DFT results

| Compound | Space group | Method | Calculated E_gap [eV] |
|---|---|---|---|
| YHf2Zr3N6 | C2/m | HSE06 | 0.00 |
| BiSbTe2O7 | C2 | r2SCAN | 2.96 |